First-principles data

low-density amorphous InGaZnO₄ (4.75 g/cm³), In atom (with a share of the trapped electrons; neighbours O at 2.09, 2.18, 2.26 and 2.38 Å; nearest metal In at 2.84 Å; 1.64 Å from the defect) at an O vacancy holding one H (charge -1; as H on metal; the missing O was bonded to 3 In; nearest metals In at 1.6 Å, In at 1.9 Å, In at 2.1 Å, Zn at 3.0 Å and Zn at 3.3 Å) by DFT-r2SCAN (remark: not checked against measurements; a learned potential made the glass; it may ionize in a larger cell; metals trap two of the electrons, and in HSE06 such forms are almost never as stable as charge +1; without the cell's charged background, about 0.2 eV higher per unit of positive charge; with the core hole its sign may differ) → initial-state In 1s core-level binding energy shift relative to the In average in the defect-free film -0.37 eV, change in the atom's initial-state In 1s binding energy on introducing the defect 0.03 eV
gaseous Co(C5H5)2, from the crystal with space group P21/c, 2 formula units per primitive cell, hypothetical packing copied from the Fe analogue by rev-vdW-DF2 → permanent electric dipole moment (μ) 0.03 D, harmonic frequency of the softest vibrational mode 32 cm^-1, mean Co-C bond length 2.093 angstrom
SiH₄ adsorbed on Br-terminated Si(100)-(2×1) with one Br per dimer atom, coverage 0.85 per nm², intact by r2SCAN+rVV10 → shortest non-bonded adsorbate Si to surface Br distance 3.76 angstrom, largest Si-H bond length change, adsorbed minus free molecule 0.002 angstrom
[CoF₅(OH)]³⁻ in aqueous solution, octahedral, quintet by B3LYP-D4/C-PCM with no outer waters (remark: a species may have a lower form) → bond distance d(O–H) for the H with the most positive atomic charge 0.969 angstrom, vibrational zero-point energy 51.9 kJ/mol, coordination number of cobalt 6
zinc blende gallium arsenide in F-43m, vacancy-O pair (V_Ga–O_As), charge -1, spin 1/2, about Cs symmetry, nucleus: As with 4 Ga at 2.45 to 2.47 Å, 4.16 Å from the atom with the most spin, mean of 2 alike, the lower in isotropic coupling's size of 2 such by DFT-HSE06 (remark: the isotropic part lacks core polarization; in a test radical the isotropic part was over 25% off the all-electron value) → A_iso(⁷⁵As) 6.57 MHz, ⁷⁵As anisotropic HFCC (A∥ − A_iso)/2 8.48 MHz
cyclo-C(CHCH₃)CHCHCHCH adsorption structure on IrAl(110) with Al/Ir surface termination by optB88-vdW//rev-vdW-DF2 (remark: the same calculation in rev-vdW-DF2 missed its lab check) → ΔE_ads (negative for stable adsorption) -2.21 eV, reaction energy of formation from gaseous CH₄ and gaseous H₂ 6.00 eV
amorphous indium gallium zinc oxide with an atomic ratio of In:Ga:Zn = 4:2:3, O atom (bonded to 1 In, 1 Ga and 2 Zn; 2.70 Å from the defect) at interstitial H (charge -1; as H on metal; nearest metals In at 1.8 Å, In at 2.1 Å, Zn at 2.5 Å, Ga at 2.5 Å and Zn at 3.2 Å) by LAK on r2SCAN geometries (remark: such values missed their lab check; a learned potential made the glass; usually not the lowest form at this charge) → nuclear quadrupole coupling constant C_Q of ¹⁷O -4.63 MHz
c-boron nitride, vanadium at the B position, in its lowest form at each charge by DFT-HSE06 (remark: not checked against measurements) → E(1+/0) - E_VBM 1.92 eV, pressure dependence of the (+1/0) level above E_V, d(E_T − E_V)/dP 5 meV/GPa, pressure derivative of the (+1/0) level depth below the conduction-band minimum -1 meV/GPa
amorphous Al₂O₃ surface with an OH density of 7.2 nm⁻², reaction BuPO3H2 → O2P(OH)Bu* + H* (by O-H scission; BuPO3H2 = butylphosphonic acid), 1.11 nm² cell by rev-vdW-DF2//r2SCAN+rVV10 (remark: not checked against measurements; one patch of a glass that a learned potential made; other bonds change too; the slab has a lower form) → reaction energy from the separated reactants to the adsorbed products, with the surface annealed -2.06 eV
pristine Ru(0001), Cl atom (bonded to Si, and to Ru of the surface; one of 3 alike) of intact adsorbed SiCl4, coverage 0.99 per nm² by RPBE ΔSCF on r2SCAN+rVV10 geometries (remark: not checked against measurements; at best metastable, as a reacted form is lower) → Cl 2p3/2 binding energy shift relative to Cl bonded to Si in gas-phase SiCl₄ (work function of the adsorbate-free surface added) -1.15 eV
vacancy-compensated Hf-doped rocksalt Al₀.₆₇Sc₀.₃₃N (Hf on 6.25% and vacancies on 2.08% of all cation sites), stress-free, one quasi-random Al28Sc16Hf3N48 cell by DFT-r2SCAN (remark: not checked against measurements) → a-axis length 4.262 angstrom
interstitial H near the interface of HfO2 on In-terminated InP(001), 0.1 Å into the amorphous HfO2 from interface 2, the lower cation-terminated (001) face of InP against HfO2, bonded to 1 O at charge +1, bonded to 1 O at charge -1 by DFT-r2SCAN (remark: one site in one model; one charge is only metastable; the H stays a proton, with its electrons on the stack's own atoms; the same calculation in HSE06 missed its lab check) → thermodynamic charge transition level ε(+1/0) referenced to the InP valence band maximum 1.52 eV
two-atom system of uncharged Li and Na in free space, lowest electronic state found, relative to the separate atoms by scalar-relativistic r2SCAN (remark: not checked against measurements) → interaction energy ΔE_int at 0.05 Å 6909.6 eV, interaction energy ΔE_int at 0.07 Å 4444.6 eV, interaction energy ΔE_int at 0.1 Å 2684.4 eV, interaction energy ΔE_int at 0.125 Å 1902.0 eV, interaction energy ΔE_int at 0.15 Å 1403.6 eV, interaction energy ΔE_int at 0.2 Å 829.9 eV
β-Si₃N₄(0001) (6.0 NH₂/nm², 6.0 NH/nm²), Si atom (in F2Si; bonded to 2 F, and to N and Si of the surface) of reacted SiF2 (turned into F2H2NSi (with NH2 from the slab, on Si)), coverage 0.67 per nm² by HSE06 ΔSCF on r2SCAN+rVV10 geometries (remark: not checked against measurements; other products may be lower) → Si 2p3/2 binding energy shift relative to Si bonded to 2 F in gas-phase SiF₂ -4.27 eV
monoclinic HfO2 in P21/c, interstitial H next to interstitial O, charge 0, spin 1/2, about C1 symmetry, nucleus: Hf with 8 O at 2.09 to 2.38 Å, 2.19 Å from the atom with the most spin by PBEsol on HSE06 geometries (remark: this charge is never the stable one) → ∫(ρ↑ − ρ↓) dV over the atom's Voronoi cell -0.006 electrons
bare wurtzite ZnO(10-10), ordered monolayer of the thiol C18H38S (R-SH → RS* + H*, R = octadecyl, H* on a surface anion), 4.47 molecules per nm², 3 per cell by rev-vdW-DF2 (remark: this kind of calculation missed its lab check) → ML thickness (top atom of uncoated substrate to top atom of film, leaving out H) 19.7 angstrom